NaAgCl2 in Pmmm, 3 + 3 superlattice | r2SCAN | effective mass of electrons 0.38 m_e
InAlP₂ in P4̄m2, tetragonal | PBEsol | effective mass of electrons 0.33 m_e